{"compound": "CrPd3Cu3", "space_group": "P63/m", "system": "(0001) surface, 4.4 Å film", "method": "HSE06", "remark": "not the ground state", "density of electronic states g(E) within roughly 0.2 eV on either side of the Fermi level [states/eV per atom]": 0.386, "DOS spin polarization near E_F [%]": 23.44, "maximum spin magnetic moment on a single atom [μB]": 3.842}